KDyS2 (0001) deposited on rhombohedral Al2O3 (0001) was studied in r2SCAN+rVV10 with HSE06 band edges (remark: 4f levels left out), where its VBM of the film relative to the substrate equals 2.63 eV and its CBM of the film relative to the substrate equals -2.40 eV.
Within r2SCAN+rVV10 with HSE06 band edges, R3c BiAlO3(11-20) on Fm-3m K2Pt(110) is found to have a VBM of the film relative to the substrate of -1.11 eV and a CBM of the film relative to the substrate of 0.744 eV.
Within r2SCAN+rVV10 with HSE06 band edges, PbSe (100) deposited on GeSb2Te4 (0001), fit 2 is found to have a VBM of the film relative to the substrate of 0.111 eV and a CBM of the film relative to the substrate of 0.194 eV.
cubic CdSe (110) deposited on trigonal SiO2 (01-11) was studied in r2SCAN+rVV10 with HSE06 band edges, where its VBM of the film relative to the substrate equals 3.33 eV and its CBM of the film relative to the substrate equals -3.14 eV.
InGaO3 (11-20) deposited on ZnSe (110) was studied in r2SCAN+rVV10 with HSE06 band edges, where its VBM of the film relative to the substrate equals -2.09 eV and its CBM of the film relative to the substrate equals -1.14 eV.
Within r2SCAN+rVV10 with HSE06 band edges, P63/mmc BaAgSb(10-12) on P63/mmc MoTe2(0001), fit 2 is found to have a VBM of the film relative to the substrate of 1.28 eV and a CBM of the film relative to the substrate of 0.431 eV.
MgIn2S4 (100) deposited on Cu2HgGeS4 (001) was studied in r2SCAN+rVV10 with HSE06 band edges, where its VBM of the film relative to the substrate equals -2.02 eV and its CBM of the film relative to the substrate equals -0.374 eV.
tetragonal HfO2 (100) deposited on GdNbO4 (010) was studied in r2SCAN+rVV10 with HSE06 band edges (remark: 4f levels left out), where its VBM of the film relative to the substrate equals 0.908 eV and its CBM of the film relative to the substrate equals 2.03 eV.